Simulation summary

compound & system & theory & remark & (+1/0) charge transition level above the VBM of In$_{0.5}$Ga$_{0.5}$As [eV] & trap level (+1/0) below E$_C$ of In$_{0.5}$Ga$_{0.5}$As [eV] & Fermi level above the amorphous Al$_2$O$_3$ VBM at which charge states +1 and 0 have equal formation energy [eV] & depth of the (+1/0) defect level below the conduction band edge of amorphous Al$_2$O$_3$ [eV] \\
\hline
As on Ga's site near the interface of Al2O3 on cation-terminated In0.5Ga0.5As(001) & 6.5 Å into the In0.5Ga0.5As from interface 1, the upper cation-terminated (001) face of In0.5Ga0.5As against Al2O3, at a site bonded to 4 As & DFT-HSE06 & one site in one model; this method missed its lab check & 0.40 & 0.12 & 2.80 & 2.64 \\